Formula, Space group, Functional, Imaginary part of the interband dielectric function at 3 eV, Imaginary part of the interband dielectric function at 5 eV
In₃Ir₂ZrY₂, "Amm2, orthorhombic", r2SCAN, 14, 8.1